Calculated properties

compound, symmetry, theory, remark, ΔE_mix vs. P1 ZnAl2Se3Te and P1 ZnGa2Se3Te [meV/atom]
triclinic GaAlZnSe3Te, "P1, No. 1", WC, doubtful: it includes the strain energy of another functional's geometry, 1.528